ordered InSb0.5As0.5 in P-4m2, +1% uniaxial strain along [110]
functional: r2SCAN
strain energy: 0.323 meV per atom
uniaxial stress (tension positive): 0.397 GPa

MnFeIr2Co2Pb2 in P-4m2
functional: BEEF-vdW
net magnetization: 1.4 μ_B/atom